Calculated properties

We ran r²SCAN+rVV10 on Rb5I4Br in Immm and found that its average electron effective mass is 0.36 mₑ.